Computed values

Formula; Case; Functional; Remark; Mixing energy relative to isostructural ScSbSeTe2 and ScSbSTe2 sheets [meV per atom]
Sc3Sb3SeS2Te6; two-dimensional (2D) nanosheet; r2SCAN; doubtful: it includes the strain energy of another functional's geometry; 0.987